First-principles data

* tetragonal MnRbCl₂Br (space group I4/mcm, tetragonal), neutral missing Mn atom, 40-atom cell: DFT-r2SCAN net spin magnetization integrated over the cell 3 μ_B, largest atomic spin magnetic moment 4.520 μ_B
* monoclinic MnAgBr₃ (space group C2/m, monoclinic): mTASK largest atomic spin magnetic moment 4.666 μ_B
* trigonal TiSi₂ (space group P3₂12, trigonal), Nb at the Ti position, 1 in 9: PET-MAD-S 1.6 (machine-learned potential) substitution energy -0.15 eV
* monoclinic RuKO₃ (space group P2₁/c, monoclinic): r²SCAN+D3(BJ)-ATM largest atomic spin magnetic moment 0.484 μ_B
* tetragonal Co₂Sr₃O₄Cl₂ (space group I4/mmm, tetragonal), (101) surface plane, 11.4 Å film: HSE12s (remark: doubtful: the run may have ended in a false, metastable or unconverged electronic or spin state) magnetic moment 0.48 μB per atom
* tetragonal Ag₅Au₃ (space group I-4m2, tetragonal), (100) surface plane, 4.1 Å film: DFT-PBEsol surface energy per unit area 1.19 J m-2
* W2CoPt (space group I4/mmm), (100) surface, 3.8 Å film: DFT-PBEsol work function Φ 4.72 eV
* monoclinic Tl₂CaI₄ (space group C2/m, monoclinic): DFT-HSE06 electron effective mass m* 0.46 m_e